* amorphous InGaZnO4 (a-InGaZnO4), O atom (bonded to 2 In and 1 Ga; 3.14 Å from the defect) at an O vacancy holding two H (charge 0; as two H on metals; the missing O was bonded to 1 In, 1 Ga and 1 Zn; nearest metals Ga at 1.9 Å, Zn at 2.3 Å, In at 2.5 Å, Ga at 2.8 Å and Ga at 3.1 Å): HSE06 on r²SCAN geometries (remark: such values missed their lab check; a learned potential made the glass; includes a lasting rearrangement of the glass) ¹⁷O quadrupole coupling constant (C_Q) 6.03 MHz